DFT results

[DFT-PBEsol] Co₂FeGa (space group P4/mmm): majority-spin plasma energy = 4.0 eV, majority-spin density of states at the Fermi level = 0.24 per eV per atom, majority-spin electron–phonon coupling constant λ = 0.17, majority-spin transport electron-phonon coupling constant = 0.20, plasma frequency of the minority-spin carriers = 1.4 eV, minority-spin DOS at E_F = 0.15 per eV per atom